Simulation summary

| Crystal | Symmetry | Functional | Result |
|---|---|---|---|
| CsSmCdSe3 | Cmcm | r2SCAN | lattice contribution to the thermal conductivity along a at 300 K (Boltzmann transport, r2SCAN functional) 1.56 W m-1 K-1; κ$_L$ along b at 300 K (r2SCAN, phonon BTE) 0.39 W m-1 K-1; c-axis κ$_{lat}$ at 300 K from first-principles Boltzmann transport (r²SCAN) 0.94 W m-1 K-1; MFP below which phonons contribute 50% of κ$_{lat}$ at 300 K (r²SCAN, BTE) 8.4 nm; isotropic average of the lattice thermal conductivity tensor at 300 K without isotopic disorder (phonon Boltzmann equation, r2SCAN meta-GGA) 0.98 W m-1 K-1; Γ$_{4ph}$/Γ$_{total}$ of heat-carrying phonons at 300 K (r2SCAN, BTE) 20.0 % |
| ordered Hg$_{0.5}$Zn$_{0.5}$Se$_{0.5}$S$_{0.5}$ | R3m | r2SCAN, Reuss's bound at 300 K | r2SCAN-calculated K$_{Reuss}$ at 300 K 59.8 GPa |
| TiNbN2 | P4/mmm | r2SCAN | crystal density 6.90 g/cm³; decomposition energy ΔE$_d$ (compound minus competing phases) 119 meV per atom; cohesion energy 6.69 eV atom⁻¹; total DOS at the Fermi energy 0.44 per eV per atom |
| BaCu$_2$O$_2$ | I4$_1$/amd | DD-r2SCANH with spin-orbit coupling | theoretical E$_{gap}$ 2.92 eV |